Relaxed structures from a DFT study of Sn on Si's site next to interstitial Cr in Si (Fd-3m)

They can include metastable forms, forms that only their symmetry keeps from distorting, and reference structures, such as a clean host or a free molecule. Many lattices were held, and may come from another functional. Learned potentials proposed many of the starting structures, and made any amorphous part.

A supercell with the defect (1 Cr, 215 Si and 1 Sn atoms, charge +1, net moment 5 μB), relaxed in HSE06:
217
Lattice="16.3327 0 0 0 0 16.3327 0 -16.3327 0" pbc="T T T"
Si 11.553 -15.664 0.694
Si 6.128 -15.65 0.684
Si 3.431 -12.902 0.686
Si 8.844 -12.928 0.683
Si 14.301 -12.916 0.693
Si 0.683 -10.205 0.684
Si 6.132 -10.201 0.684
Si 11.566 -10.206 0.683
Si 3.404 -7.489 0.682
Si 8.838 -7.495 0.684
Si 14.287 -7.49 0.684
Si 0.669 -4.779 0.693
Si 6.127 -4.767 0.683
Si 11.539 -4.794 0.687
Si 3.417 -2.031 0.693
Si 8.842 -2.046 0.684
Si 0.804 -15.528 0.803
Si 14.164 -2.168 0.806
Si 4.77 -14.288 2.045
Si 10.202 -14.288 2.047
Si 2.045 -11.563 2.045
Si 7.487 -11.566 2.044
Si 12.927 -11.563 2.047
Si 4.766 -8.846 2.044
Si 10.206 -8.848 2.044
Si 15.652 -8.847 2.043
Si 2.044 -6.131 2.047
Si 7.485 -6.127 2.044
Si 12.926 -6.132 2.046
Si 4.769 -3.405 2.047
Si 10.201 -3.406 2.046
Si 7.486 -0.681 2.043
Si 15.655 -14.252 2.087
Si 15.649 -3.442 2.087
Si 2.08 -0.677 2.087
Si 12.891 -0.684 2.088
Si 8.843 -15.653 3.406
Si 14.293 -15.654 3.41
Si 3.432 -15.648 3.433
Si 0.685 -12.901 3.433
Si 6.128 -12.927 3.405
Si 11.568 -12.93 3.404
Si 3.406 -10.205 3.405
Si 8.847 -10.209 3.405
Si 14.29 -10.205 3.406
Si 0.68 -7.49 3.406
Si 6.124 -7.486 3.405
Si 11.565 -7.49 3.406
Si 3.403 -4.764 3.404
Si 8.842 -4.768 3.406
Si 14.285 -4.794 3.433
Si 0.678 -2.04 3.41
Si 6.128 -2.042 3.406
Si 11.538 -2.048 3.434
Si 2.047 -14.286 4.769
Si 7.489 -14.287 4.763
Si 12.929 -14.29 4.764
Si 4.767 -11.566 4.763
Si 10.208 -11.569 4.764
Si 15.651 -11.55 4.78
Si 2.045 -8.844 4.763
Si 7.486 -8.847 4.764
Si 12.927 -8.85 4.763
Si 4.764 -6.125 4.763
Si 10.205 -6.128 4.763
Si 15.653 -6.143 4.78
Si 2.043 -3.404 4.764
Si 7.483 -3.406 4.763
Si 12.925 -3.408 4.77
Si 4.782 -0.681 4.78
Si 10.189 -0.68 4.781
Si 15.652 -0.68 4.77
Si 6.138 -15.651 6.128
Si 11.564 -15.651 6.125
Si 0.683 -15.65 6.124
Si 3.408 -12.925 6.125
Si 8.847 -12.929 6.124
Si 14.288 -12.926 6.125
Si 0.682 -10.194 6.128
Si 6.126 -10.207 6.125
Si 11.567 -10.209 6.124
Si 3.404 -7.486 6.124
Si 8.845 -7.487 6.125
Si 14.288 -7.5 6.128
Si 0.682 -4.768 6.125
Si 6.123 -4.766 6.124
Si 11.563 -4.769 6.126
Si 3.407 -2.045 6.124
Si 8.833 -2.045 6.129
Si 14.288 -2.045 6.125
Si 4.777 -14.284 7.476
Si 10.206 -14.289 7.484
Si 15.653 -14.288 7.479
Si 2.049 -11.556 7.476
Si 7.488 -11.567 7.484
Si 12.928 -11.567 7.484
Si 4.766 -8.845 7.484
Si 10.207 -8.848 7.484
Si 15.652 -8.847 7.487
Si 2.044 -6.127 7.484
Si 7.484 -6.126 7.484
Si 12.924 -6.138 7.477
Si 4.766 -3.405 7.484
Si 10.196 -3.409 7.477
Si 15.652 -3.405 7.479
Si 2.045 -0.68 7.479
Si 7.486 -0.68 7.487
Si 12.928 -0.681 7.479
Si 3.425 -15.659 8.825
Si 8.84 -15.649 8.841
Si 14.281 -15.643 8.838
Si 0.674 -12.908 8.825
Si 6.129 -12.927 8.847
Si 11.563 -12.925 8.842
Si 3.406 -10.204 8.847
Si 8.846 -10.208 8.847
Si 14.287 -10.201 8.84
Si 0.684 -7.493 8.84
Si 6.125 -7.487 8.846
Si 11.565 -7.49 8.847
Si 3.408 -4.769 8.842
Si 8.843 -4.767 8.847
Si 14.297 -4.786 8.826
Si 0.691 -2.052 8.837
Si 6.132 -2.046 8.84
Si 11.548 -2.036 8.826
Si 2.101 -14.232 10.145
Si 12.873 -3.46 10.148
Si 7.488 -14.288 10.207
Si 12.924 -14.285 10.2
Si 4.775 -11.559 10.203
Si 10.207 -11.567 10.207
Si 15.654 -11.55 10.194
Si 2.045 -8.846 10.207
Si 7.486 -8.847 10.205
Si 12.927 -8.848 10.207
Si 4.765 -6.126 10.207
Si 10.198 -6.135 10.204
Si 15.651 -6.144 10.195
Si 2.048 -3.409 10.199
Si 7.485 -3.406 10.207
Si 4.783 -0.679 10.194
Si 10.19 -0.682 10.195
Si 15.653 -0.68 10.172
Si 0.754 -15.579 11.486
Si 11.543 -15.644 11.54
Si 14.282 -12.904 11.54
Si 0.689 -4.79 11.54
Si 3.429 -2.05 11.539
Si 14.219 -2.114 11.489
Si 6.13 -15.651 11.567
Si 3.421 -12.912 11.576
Si 8.845 -12.927 11.567
Si 0.682 -10.204 11.567
Si 6.129 -10.204 11.569
Si 11.565 -10.207 11.568
Si 3.405 -7.488 11.567
Si 8.842 -7.49 11.569
Si 14.289 -7.491 11.568
Si 6.126 -4.767 11.567
Si 11.551 -4.782 11.577
Si 8.842 -2.044 11.568
Si 4.771 -14.29 12.929
Si 10.201 -14.289 12.93
Si 15.656 -14.237 12.893
Si 2.043 -11.563 12.929
Si 7.486 -11.567 12.928
Si 12.928 -11.562 12.93
Si 4.766 -8.847 12.928
Si 10.206 -8.847 12.928
Si 15.652 -8.847 12.929
Si 2.044 -6.132 12.93
Si 7.486 -6.127 12.928
Si 12.929 -6.132 12.93
Si 15.649 -3.458 12.894
Si 4.771 -3.404 12.929
Si 10.201 -3.404 12.93
Si 2.096 -0.676 12.893
Si 7.486 -0.68 12.929
Si 12.875 -0.684 12.895
Cr 15.653 -0.679 12.908
Si 14.144 -15.506 14.239
Si 0.825 -2.187 14.238
Si 8.843 -15.651 14.291
Si 3.411 -15.647 14.299
Si 0.686 -12.922 14.299
Si 6.128 -12.927 14.292
Si 11.537 -12.899 14.287
Si 3.406 -10.205 14.292
Si 8.838 -10.2 14.29
Si 14.289 -10.205 14.291
Si 0.681 -7.49 14.291
Si 6.132 -7.494 14.29
Si 11.564 -7.49 14.293
Si 3.434 -4.796 14.287
Si 8.843 -4.768 14.293
Si 14.285 -4.773 14.3
Si 6.128 -2.044 14.291
Si 11.56 -2.048 14.3
Si 2.082 -14.251 15.654
Si 7.486 -14.289 15.653
Si 12.863 -14.226 15.696
Si 4.781 -11.552 15.651
Si 10.189 -11.55 15.656
Si 15.653 -11.56 15.653
Si 2.044 -8.847 15.653
Si 7.486 -8.847 15.653
Si 12.927 -8.848 15.653
Si 4.782 -6.144 15.656
Si 10.191 -6.142 15.652
Si 15.651 -6.135 15.653
Si 2.106 -3.469 15.694
Si 7.485 -3.405 15.653
Si 12.889 -3.444 15.656
Si 4.773 -0.68 15.652
Si 10.198 -0.681 15.653
Sn 15.65 -0.682 15.746
